Compound & Space group & Case & Functional & Remark & Theoretical energy band gap [eV] \\
\hline
Al3B2As5 & R3m & on the lattice of Al3B2P5 & HSE & - & 1.15 \\
VMoSSe₃ & #156 & - & r2SCAN+D3(BJ) & doubtful: the gap is so narrow that the bands may be crossed or inverted & 0.07 \\